DFT results

crystal  space group  system  method  remark  energy difference ΔE with respect to the P-43m ordered configuration [meV/atom]
ordered Zn0.25Cd0.75S  Amm2  Imm2 atomic arrangement  GGA-PBE  -  8.364
ordered Al0.75In0.25N  Amm2  Ima2 atomic arrangement  SCAN  doubtful: it includes the strain energy of another functional's geometry  24.20
Au4Al5Ga3  P-42m  P-42m order with 42% unlike pairs  MACE-MPA-0 (machine-learned potential)  -  -6.607